Computed values

α-cristobalite SiO₂(101) surface with 4.9 single silanols/nm², etch step (*O)SiF(CH3)2 + HCl(g) → *OH + SiClF(CH3)2(g) (HCl breaking the last Si-O back bond), lateral cell size: 1.63 nm² / rev-vdW-DF2//r2SCAN+rVV10 (remark: r2SCAN+rVV10 missed its lab check on barriers) / activation energy from the adsorbed state: 1.14 eV / transition state energy ETS referenced to the free reactants: 0.77 eV / reverse activation barrier with respect to the adsorbed final state: 0.83 eV
Ge(111), with one F on each top Ge atom, etch step (*Ge)2GeF2 + H2O(g) → (*Ge)GeF2(OH) + *GeH (H2O breaking the Ge-Ge back bond; once the site has reacted with 1 F2), 1.25 nm² cell / r2SCAN+rVV10 (remark: this method missed its lab check on barriers; an adsorbed atom starts beneath the surface) / activation energy from the adsorbed state: 1.22 eV / transition state energy ETS referenced to the free reactants: 0.57 eV / ΔE‡_rev: 0.43 eV